Sc2H3P3O9 (P63/m), +3.6% (0001) biaxial strain; r2SCAN+D3(BJ)-ATM; energy relative to the unstrained cell: 3.342 meV/atom; mean in-plane stress, positive in tension: 1.065 GPa
SiGe11 (P3m1), ε_[11-20] = +1.5%, uniaxial; PET-OMat-S (machine-learned potential); energy relative to the unstrained cell: 1.617 meV/atom; uniaxial stress, positive in tension: 1.488 GPa
Ba2TiSnO6 (P4/mmm), +2% biaxial strain in the (001) plane, other dimensions held; AM05; energy relative to the unstrained cell: 10.96 meV/atom; mean in-plane stress, positive in tension: 6.733 GPa
Li4NbO4 (I4/m), ε_[100] = -3%, uniaxial; PBEsol; energy relative to the unstrained cell: 2.386 meV/atom; uniaxial stress, positive in tension: -2.135 GPa